[r2SCAN+rVV10] α-cristobalite SiO2(101) with 4.9 single silanols per nm², band of the Si-O stretch of OH bonded to Si (one mode per cell) at the reacting site after the step B-O-H* + Hf(NMe2)4 → B-O-Hf(NMe2)3* + HNMe2 (earlier: BCl3 binds at O-H and loses Cl as HCl, then H2O replaces the grafted group's Cl with OH, releasing HCl (twice)), 1.6 nm² cell (remark: not checked against measurements; the product may have lower forms): infrared intensity per cell for polarization perpendicular to the surface = 210 km/mol
[PBEsol] a-Si3N4 surface model with NH2 and NH terminations (areal densities of 4.3 and 4.3 nm⁻², respectively), band of the rock of CH3 bonded to Si (the 3rd highest in wavenumber of 4 such; one mode per cell) at the reacting site after the step N-H* + SiMe3(NMe2) → N-SiMe3* + HNMe2, A_cell = 1.2 nm² (remark: not checked against measurements; one small patch, and a learned potential made the glass; the product may have lower forms; rough, from few k-points): IR band intensity per simulation cell (sum over both field directions parallel to the surface) = 59 km/mol